DFT results

crystal, space group, functional, result
LiCsGeF6, P312, HSE06+BSE, Eb (lowest direct exciton) 2.993 eV; first bright exciton energy EX 6.474 eV; BSE refractive index at 589 nm 1.473
WMo3O12, Cm, r2SCAN+SOC, computed VBM–CBM gap 1.50 eV